Calculated properties

HfBaSb$_2$O$_8$ (space group C2/m), +1.5% equibiaxial strain in (001), other strain components zero
functional: DFT-r2SCAN
remark: doubtful
hole mass (harmonic mean over directions): 3.736 m_e

AlAgGeS$_4$ (space group I$\bar{4}$), -1% [001] uniaxial strain
functional: DFT-r2SCAN
hole mass (harmonic mean over directions): 1.259 m_e
median energy of the optical transitions: 6.466 eV
energy relative to the unstrained cell: 0.168 meV/atom
uniaxial stress, positive in tension: -0.222 GPa

COSe (space group R3m), biaxial ε$_∥$ = +3%, (10$\bar{1}$0) plane
functional: GLLB-SC
remark: doubtful
hole mass (harmonic mean over directions): 2.959 m_e

tialite (aluminum titanate), +1% [001] uniaxial strain
functional: vdW-DF2
hole mass (harmonic mean over directions): 1.095 m_e

AlRb$_3$F$_6$ (space group I4/mmm)
functional: TASK
remark: doubtful
hole mass (harmonic mean over directions): 8.506 m_e

Ti$_2$PbSr$_3$O$_9$ (space group P$\bar{3}$m1)
functional: MS-PBEl
hole mass (harmonic mean over directions): 1.194 m_e

magnesium orthostannate (space group Cmc2$_1$)
functional: DFT-r2SCAN
remark: doubtful
hole mass (harmonic mean over directions): 1.749 m_e

Al4ZrGeS10 (space group Amm2)
functional: TASK
hole mass (harmonic mean over directions): 0.568 m_e

ordered Ga$_{0.2}$Al$_{0.8}$P$_{0.4}$Sb$_{0.5}$As$_{0.1}$ (space group C2), biaxial ε$_∥$ = +1%, (001) plane
functional: DFT-r2SCAN
hole mass (harmonic mean over directions): 0.228 m_e
energy relative to the unstrained cell: 1.642 meV/atom
mean in-plane stress, positive in tension: 1.056 GPa

C$_8$H$_{12}$S$_4$ (space group P$\bar{1}$), pressure: 4.5 GPa
functional: r2SCAN+D3(BJ)
remark: doubtful: the cell isn't fully relaxed
hole mass (harmonic mean over directions): 2.010 m_e

SbSe$_2$ (space group C2)
functional: r2SCAN+D3(BJ)
hole mass (harmonic mean over directions): 0.246 m_e

ordered Cd$_{0.5}$Hg$_{0.25}$Zn$_{0.25}$Se (space group Imm2)
functional: DFT-r2SCAN
hole mass (harmonic mean over directions): 0.166 m_e
energy relative to the Amm2 order: -1.829 meV/atom

YClAt$_2$ (space group R3m)
functional: r2SCAN+rVV10
hole mass (harmonic mean over directions): 0.497 m_e

cesium sodium scandium chloride double perovskite, biaxial ε$_∥$ = +2%, (001) plane
functional: DFT-r2SCAN
remark: doubtful
hole mass (harmonic mean over directions): 1.845 m_e

AgLiWO4 (space group C2), C2 order
functional: DFT-PBEsol
remark: doubtful: the gap is so narrow that the bands may be inverted
hole mass (harmonic mean over directions): 2.688 m_e

ordered Mg$_{0.4}$Cd$_{0.4}$Hg$_{0.2}$Te (space group Cm), biaxial ε$_∥$ = +2%, (001) plane
functional: DFT-PBEsol
hole mass (harmonic mean over directions): 0.218 m_e
energy relative to the unstrained cell: 3.798 meV/atom
mean in-plane stress, positive in tension: 0.917 GPa

Mg2SiGeP2As2 (space group P1), P1 order with 58% unlike pairs
functional: PBEsol+D3(BJ)
hole mass (harmonic mean over directions): 0.284 m_e

BaMgPH (space group P4/nmm)
functional: DFT-r2SCAN
hole mass (harmonic mean over directions): 0.841 m_e
shear modulus (Hill average): 29.05 GPa
Young's modulus (Hill average): 71.00 GPa
elastic constant C11: 102.6 GPa
elastic constant C12: 12.23 GPa

SnZnS2 (space group P63mc), on the lattice of SnZnSe2
functional: MVS
hole mass (harmonic mean over directions): 0.730 m_e

ordered Ba$_{0.5}$Sr$_{0.5}$Tl$_2$S$_2$ (space group P2/m)
functional: rVV10
hole mass (harmonic mean over directions): 0.373 m_e

ordered Mg$_{0.25}$Cd$_{0.75}$Se$_{0.25}$Te$_{0.75}$ (space group P3m1)
functional: MN15-L
hole mass (harmonic mean over directions): 0.311 m_e
median energy of the optical transitions: 4.774 eV

FeLiO$_3$ (space group R$\bar{3}$)
functional: SOGGA
hole mass (harmonic mean over directions): 2.679 m_e
largest spin moment on one atom: 2.131 μB

thoreaulite (SnTa$_2$O$_6$), biaxial ε$_∥$ = -3%, (010) plane
functional: DFT-r2SCAN
hole mass (harmonic mean over directions): 1.015 m_e
energy relative to the unstrained cell: 15.82 meV/atom
mean in-plane stress, positive in tension: -6.662 GPa

Sr3MgFe2O9 (space group P-3m1)
functional: SOGGA11
hole mass (harmonic mean over directions): 1.341 m_e
largest spin moment on one atom: 2.169 μB